[HSE06 ΔSCF on r2SCAN+rVV10 geometries] hydroxylated (-111) surface of monoclinic ZrO2 with 4.5 bridging OH groups per nm², surface Zr atom (bonded to 6 O, and to O of the adsorbate; 1.3 Å below the adsorbate-free surface's top heavy atom) beside reacted H2O2 (split into HO2 (on Zr) and H (on O)), surface coverage 0.75 nm⁻² (remark: its lab check passed, but had no case like this; its calibration, in a metal, may not carry over; other products may be lower; less sure for a transition metal in a compound): Zr 3d5/2 core ionization energy (relative to the vacuum level of the surface with no adsorbate, calibrated using one experimental peak) = 186.62 eV